First-principles data

bare Ir(111), surface Ir atom (bonded to 9 Ir, and to Ge of the adsorbate; 0.1 Å above the adsorbate-free surface's top heavy atom) beside the adsorbed product of the step GeH4 → GeH3* + H*, coverage 0.98 per nm² | RPBE ΔSCF on r2SCAN+rVV10 geometries (remark: its lab check passed, but had no case like this; the product may have lower forms) | Ir 4f7/2 core-level binding energy (CLBE, Fermi-level reference, aligned to one measured peak) 60.41 eV | Ir 4f7/2 core-level shift with respect to the substrate line -0.40 eV